r²SCAN+rVV10 gives a short-circuited capacitor of tetragonal P4mm PbZr0.5Ti0.5O3(001) with Co-terminated CoAl(001) electrodes (16 cation planes thick, ending in (Zr,Ti)O2 below and PbO above, ordered alloy, CsCl-type CoAl strained to fit the film, abrupt single-domain model, polarized toward the top interface, planes counted from the interface that the polarization points away from) (remark: not checked against measurements) a mean cation Bader charge in cation plane 13 of 2.46 e, a mean cation Bader charge in cation plane 14 of 1.40 e, a mean cation Bader charge in cation plane 15 of 2.45 e and a mean cation Bader charge in cation plane 16 of 0.83 e.